Computed values

SrMg22Zn6 (Fm-3m) by r²SCAN -> Zn 3d PDOS per atom integrated over occupied states 10, occupied Zn 3d band center relative to the Fermi level -7.62 eV
Th2NbB6C3 (P6/mmm) by r²SCAN -> Th 6d PDOS per atom integrated over occupied states 2.1, Th 5f PDOS per atom integrated over occupied states 0.7, occupied Th 5f band center relative to the Fermi level -2.24 eV, Nb 4d PDOS per atom integrated over occupied states 3.9, occupied Nb 4d band center relative to the Fermi level -3.03 eV, B 2p PDOS per atom integrated over occupied states 2.4
RbAmO2(CO3) (P63/mmc) by r²SCAN -> Rb 4p PDOS per atom integrated over occupied states 5.9, rubidium 4p band centre (filled states only, valence band top at zero) -10.78 eV, Am 6d PDOS per atom integrated over occupied states 1.4, americium 6d band centre (filled states only, valence band top at zero) -5.49 eV, Am 5f PDOS per atom integrated over occupied states 6.1, americium 5f band centre (filled states only, valence band top at zero) -2.27 eV
Pd3SnTe (Pmmn) by r2SCAN+rVV10 -> Pd 4d PDOS per atom integrated over occupied states 9.3, occupied Pd 4d band center relative to the Fermi level -3.04 eV, Sn 5s PDOS per atom integrated over occupied states 1.4, occupied Sn 5s band center relative to the Fermi level -7.74 eV, Sn 5p PDOS per atom integrated over occupied states 2.5, occupied Sn 5p band center relative to the Fermi level -3.82 eV
Au2InAlSe4 (I-4) by r2SCAN+rVV10 -> Se 4p PDOS per atom integrated over occupied states 4.6, occupied Se 4p band center relative to the Fermi level -3.66 eV
Cs5Np2F12 (P-1) by r2SCAN+U -> F 2p PDOS per atom integrated over occupied states 5.6, occupied F 2p band center relative to the Fermi level -5.19 eV
YFe4B4 (P42/n) by r²SCAN -> Y 4d PDOS per atom integrated over occupied states 2.0, occupied Y 4d band center relative to the Fermi level -3.57 eV, Fe 3d PDOS per atom integrated over occupied states 6.8, occupied Fe 3d band center relative to the Fermi level -2.78 eV, B 2p PDOS per atom integrated over occupied states 2.7, occupied B 2p band center relative to the Fermi level -4.32 eV
α-molybdenum dichloride by r2SCAN+U+rVV10 -> Mo 4d PDOS per atom integrated over occupied states 5.0, molybdenum 4d band centre (filled states only, valence band top at zero) -2.25 eV, Cl 3p PDOS per atom integrated over occupied states 5.3, chlorine 3p band centre (filled states only, valence band top at zero) -3.32 eV
C8H9NO (P-1) by r2SCAN+rVV10 -> C 2p PDOS per atom integrated over occupied states 2.8, carbon 2p band centre (filled states only, valence band top at zero) -4.81 eV, H 1s PDOS per atom integrated over occupied states 0.7, hydrogen 1s band centre (filled states only, valence band top at zero) -5.75 eV, O 2p PDOS per atom integrated over occupied states 4.7, oxygen 2p band centre (filled states only, valence band top at zero) -3.60 eV
Sc2Ge (Pnma) by r²SCAN -> Sc 3d PDOS per atom integrated over occupied states 1.9, occupied Sc 3d band center relative to the Fermi level -1.69 eV, Ge 4s PDOS per atom integrated over occupied states 1.4, occupied Ge 4s band center relative to the Fermi level -8.89 eV, Ge 4p PDOS per atom integrated over occupied states 3.4, occupied Ge 4p band center relative to the Fermi level -2.74 eV
C10H7Br3N2O (P-1) by r2SCAN+rVV10 -> N 2p PDOS per atom integrated over occupied states 2.9, nitrogen 2p band centre (filled states only, valence band top at zero) -4.94 eV, Br 4p PDOS per atom integrated over occupied states 5.0, bromine 4p band centre (filled states only, valence band top at zero) -1.90 eV
MnInIBr2 (P21/m) by r2SCAN+U+rVV10 -> Mn 3d PDOS per atom integrated over occupied states 5.2, manganese 3d band centre (filled states only, valence band top at zero) -4.28 eV, In 5s PDOS per atom integrated over occupied states 1.8, indium 5s band centre (filled states only, valence band top at zero) -3.21 eV, In 5p PDOS per atom integrated over occupied states 1.1, I 5p PDOS per atom integrated over occupied states 5.4